Simulation summary

HSE06 on r2SCAN geometries gives an O atom (neighbours Ga at 1.81 Å (which has 4 O), Ga at 1.82 Å (4 O), Zn at 2.00 Å (4 O); 2.37 Å from the defect) at an O vacancy (charge +2; the missing O was bonded to 1 In, 1 Ga and 1 Zn; nearest metals Zn at 2.0 Å, In at 2.3 Å, Ga at 2.5 Å, Zn at 3.1 Å and In at 3.3 Å) in amorphous InGaZnO4 (cooled at 270 K/ps) (remark: such values missed their lab check; a learned potential made the glass) a quadrupole coupling C_Q of ¹⁷O of 5.24 MHz and a field-gradient asymmetry η of 0.53.

r2SCAN with semicore states predicts that an O atom (bonded to 4 In at 2.10 to 2.50 Å) in amorphous In-Zn-O with In:Zn = 5:1 (defect-free, quenched sample 1) (remark: such values missed their lab check; a learned potential made the glass) has a quadrupole coupling C_Q of ¹⁷O of 2.86 MHz.

DFT-r2SCAN gives an O atom (bonded to 2 In and 2 Zn at 1.99 to 2.42 Å) in amorphous In-Zn oxide (In:Zn = 1:1) (defect-free, quenched sample 2) (remark: such values missed their lab check; a learned potential made the glass) a quadrupole coupling C_Q of ¹⁷O of 2.73 MHz and a field-gradient asymmetry η of 0.53.

LAK on r2SCAN geometries predicts that an O atom (bonded to 2 In and 2 Zn; 3.28 Å from the defect) at an O vacancy (charge 0; the missing O was bonded to 3 In and 1 Zn; nearest metals In at 1.7 Å, In at 1.8 Å, In at 2.7 Å, Zn at 2.7 Å and In at 3.6 Å) in amorphous In-Ga-Zn oxide (In:Ga:Zn = 5:1:3) (remark: such values missed their lab check; a learned potential made the glass) has a quadrupole coupling C_Q of ¹⁷O of 1.81 MHz.

DFT-r2SCAN predicts that an O atom (bonded to 1 In, 2 Ga and 1 Zn at 1.84 to 2.37 Å) in amorphous mixed oxide of indium, gallium and zinc in the atomic proportions 1:3:6 (defect-free, quenched sample 3) (remark: such values missed their lab check; a learned potential made the glass) has a quadrupole coupling C_Q of ¹⁷O of 3.26 MHz and a field-gradient asymmetry η of 0.86.

HSE06 on r2SCAN geometries predicts that an O atom (bonded to 2 In, 1 Ga and 1 Zn; 3.74 Å from the defect) at an O vacancy holding two H (charge 0; as two H on metals; the missing O was bonded to 3 In and 1 Ga; nearest metals Ga at 1.9 Å, In at 2.3 Å, In at 2.6 Å, In at 2.6 Å and Ga at 3.3 Å) in amorphous mixed oxide of indium, gallium and zinc in the atomic proportions 2:1:2 (remark: such values missed their lab check; a learned potential made the glass) has a quadrupole coupling C_Q of ¹⁷O of 2.61 MHz.

LAK on r2SCAN geometries gives an O atom (bonded to 1 Ga and 3 Zn; 3.08 Å from the defect) at interstitial H (charge -1; as H on metal; nearest metals Zn at 1.7 Å, Ga at 1.8 Å, In at 2.6 Å, Ga at 3.2 Å and Zn at 3.2 Å) in amorphous In-Ga-Zn oxide (In:Ga:Zn = 3:1:2) (remark: such values missed their lab check; a learned potential made the glass; usually not the lowest form at this charge) a quadrupole coupling C_Q of ¹⁷O of -2.51 MHz.

r2SCAN with semicore states gives an O atom (bonded to 2 Ga and 1 Zn at 1.83 to 2.02 Å) in amorphous mixed oxide of indium, gallium and zinc in the atomic proportions 1:2:1 (defect-free, quenched sample 2) (remark: such values missed their lab check; a learned potential made the glass) a quadrupole coupling C_Q of ¹⁷O of 4.59 MHz.

DFT-r2SCAN predicts that an O atom (bonded to 1 In, 1 Ga and 2 Zn; 2.52 Å from the defect) at an O vacancy holding one H (charge -1; as H on metal; the missing O was bonded to 1 In and 2 Ga; nearest metals Ga at 1.5 Å, Ga at 1.7 Å, In at 2.7 Å, Zn at 3.1 Å and In at 3.5 Å) in amorphous mixed oxide of indium, gallium and zinc in the atomic proportions 1:3:2 (remark: such values missed their lab check; a learned potential made the glass; metals trap two of the electrons, and in HSE06 such forms are almost never as stable as charge +1; the sign means little, as η is near 1) has a quadrupole coupling C_Q of ¹⁷O of 2.52 MHz and a field-gradient asymmetry η of 0.96.

DFT-r2SCAN predicts that an O atom (bonded to 1 In and 2 Ga; 3.09 Å from the defect) at an O vacancy holding one H (charge +1; as H on metal; the missing O was bonded to 3 Ga; nearest metals Ga at 2.0 Å, Ga at 2.2 Å, Ga at 2.7 Å, Ga at 3.0 Å and Ga at 3.3 Å) in amorphous In-Ga oxide (In:Ga = 1:5) (remark: such values missed their lab check; a learned potential made the glass; includes a lasting rearrangement of the glass) has a quadrupole coupling C_Q of ¹⁷O of 3.90 MHz and a field-gradient asymmetry η of 0.89.

DFT-r2SCAN gives an O atom (bonded to 2 In, 1 Ga and 1 Zn; 3.15 Å from the defect) at interstitial H (charge -1; as a hydroxyl; nearest metals In at 2.3 Å, Zn at 2.5 Å, In at 2.6 Å, Zn at 2.8 Å and In at 2.9 Å) in amorphous In-Ga-Zn oxide (In:Ga:Zn = 4:2:3) (remark: such values missed their lab check; a learned potential made the glass; metals trap two of the electrons, and in HSE06 such forms are almost never as stable as charge +1; includes a lasting rearrangement of the glass) a quadrupole coupling C_Q of ¹⁷O of 2.38 MHz and a field-gradient asymmetry η of 0.67.

HSE06 on r2SCAN geometries predicts that an O atom (bonded to 2 In and 1 Zn at 1.91 to 2.11 Å) in amorphous mixed oxide of indium, gallium and zinc in the atomic proportions 2:1:1 (defect-free, quenched sample 2) (remark: such values missed their lab check; a learned potential made the glass) has a quadrupole coupling C_Q of ¹⁷O of 4.67 MHz.